Computed values

Q: What does rev-vdW-DF2 give for Ti(CH3CH(CH3)O)(CH3C(CH3)O) adsorbed on N/Ti-terminated TiN(100)?
A: The d(Ti_ads–N_surf), shortest is 1.97 Å, the nearest-neighbor distance from adsorbate Ti to surface Ti is 2.92 Å, the d(O_ads–Ti_surf), shortest is 2.14 Å, the d(C_ads–Ti_surf), shortest is 2.50 Å, the maximum C-C bond length within the adsorbate is 1.53 Å and the longest Ti-O bond length in the adsorbate is 1.92 Å.